[r2SCAN+rVV10] a 5-atom Mg cluster on bare InP(110), unreacted with the surface (remark: this method missed its lab check; a larger cell may hold a lower, longer shape; the flat form isn't level): ΔE(upright or heaped − flat-lying) = 0.86 eV
[r2SCAN+rVV10] Zn3 cluster on Mo(110), without surface reaction (remark: this method missed its lab check): ΔE(upright or heaped − flat-lying) = 1.38 eV
[RPBE] a 4-atom Re cluster on bare NiAl(110), unreacted with the surface (remark: the same calculation in r2SCAN+rVV10 missed its lab check): ΔE(upright or heaped − flat-lying) = 1.42 eV
[PBEsol] adsorbed In 4-mer on clean rutile-type TiO2(110), without surface reaction (remark: the same calculation in r2SCAN+rVV10 missed its lab check; a larger cell may hold a lower, longer shape; depends on the slab's thickness): ΔE(upright or heaped − flat-lying) = 0.32 eV